Simulation summary

Formula & Symmetry & Method & Result & experimental value \\
\hline
indium aluminum nitride InAl$_2$N$_3$ & Cmc2$_1$, #36 & a calculation of effective masses (r2SCAN on HSE06's structure, without spin-orbit coupling) & conduction-band density of states effective mass 0.28 m0; DOS effective mass m$_d$* for holes 2.00 m0; avg. m$_h$* 1.57 m0; minimum interband spacing to the next-higher band over near-edge electron states 2.33 eV; smallest principal value of the conduction-band effective mass tensor 0.28 m0; effective electron mass m$_n$* in the direction of largest mass 0.29 m0 & - \\
zinc-blende GaAs & F-43m & r2SCAN+rVV10 & conduction-band density of states effective mass 0.06 m0; DOS effective mass m$_d$* for holes 1.22 m0; minimum interband spacing to the next-higher band over near-edge electron states 2.87 eV; smallest principal value of the conduction-band effective mass tensor 0.06 m0; effective electron mass m$_n$* in the direction of largest mass 0.06 m0; abs(E$_c$↑ − E$_c$↓) 0.00 eV & electron mass 0.07 m_e (band edge) \\